DFT results

Compound & Symmetry & System & Method & Electron effective mass m* [mₑ] \\
\hline
GaInSSe & - & sheet, biaxial strain ε$_∥$ = -0.5% & PBEsol & 0.20 \\
CSiO4 & P-6m2 & - & PBEsol & 0.67 \\